Within r²SCAN+rVV10, the reaction Hf(NMe2)4 → C8H23HfN4* + H* (by C-H scission; Hf(NMe2)4 = tetrakis(dimethylamido)hafnium) at a full inhibitor layer of aniline (bound by aniline → C6H6N* + ½ H2; 2.0 per nm²), less one molecule per cell, on clean W(110) surface (1.48 nm² periodic slab model) (remark: an unconfirmed saddle) is found to have a transition-state Bader charge of the reacting W atom of 0.17 e, a transition-state Bader charge of the reacting C atom of 0.12 e and a transition-state Bader charge of the reacting H atom of -0.20 e.